DFT results

Formula; System; Functional; Remark; Result
hydrolytic cleavage of the aluminum–nitrogen bond of the AlN model compound AlCl2(H2O)-NHAl(OH)2(H2O) by H2O in an aqueous medium; 3 further explicit waters, in pure water, hydrolysis; LC-ωPBE-D3(BJ)/SMD//B3LYP-D4; "this method missed its lab check; the metal has fewer neighbors than in many solids, so may react far more easily than its film; the metal may hold too few waters; ωB97M-V's barriers on metals are below measured ones; forms with a further bridge, which can be much lower, were left out"; "activation free energy at 25 °C (largest rise from the reactants or any earlier minimum) 66.1 kJ mol⁻¹; lg(k/s⁻¹) per bond from Eyring theory in pure H2O at 25 °C 1.2"
2H-AlN; complex of S at the N position and Zn at the Al position, charge +1, spin 1/2, about Cs symmetry, nucleus: Zn with 3 N at 1.91 to 2.14 Å and 1 S at 2.23 Å, part of the defect, 2.14 Å from the atom with the most spin; r2SCAN on HSE06 geometries; the isotropic part lacks core polarization; "isotropic hyperfine coupling constant of ⁶⁷Zn -45.7 MHz; axial component (A∥ − A_iso)/2 of the ⁶⁷Zn hyperfine tensor 8.93 MHz"
short-circuited asymmetric capacitor of tetragonal BaTiO3 (001) (P4mm) on SrRuO3(001) with SrO termination, topped by Ir(001); 17 cation planes thick, ending in TiO2, cubic perovskite SrRuO3 and fcc Ir strained to fit the film, abrupt single-domain model, polarized away from the top interface, reached by spontaneous reversal from the opposite polarity, planes counted from the interface that the polarization points away from; r2SCAN+rVV10; not checked against measurements; "layer-resolved density of states at E_F for cation layer 1 0.16 per eV per cation; layer-resolved density of states at E_F for cation layer 2 0.0053 per eV per cation; layer-resolved density of states at E_F for cation layer 3 0.0089 per eV per cation; layer-resolved density of states at E_F for cation layer 4 0.00016 per eV per cation; layer-resolved density of states at E_F for cation layer 5 0.00057 per eV per cation; layer-resolved density of states at E_F for cation layer 6 7.4e-06 per eV per cation"
amorphous In-Ga oxide (In:Ga = 2:1); "O atom (bonded to 2 In and 1 Ga; 3.02 Å from the defect) at interstitial H (charge +1; as a hydroxyl; nearest metals Ga at 2.6 Å, In at 2.7 Å, In at 2.8 Å, In at 2.8 Å and Ga at 3.1 Å)"; DFT (r2SCAN); "not checked against measurements; a learned potential made the glass; without the cell's charged background, about 0.2 eV higher per unit of positive charge; with the core hole its sign may differ"; "O 1s binding energy shift without final-state effects, relative to the O average in the defect-free film -0.01 eV; O 1s binding energy shift without final-state effects, relative to the same atom in the absence of the defect 0.04 eV"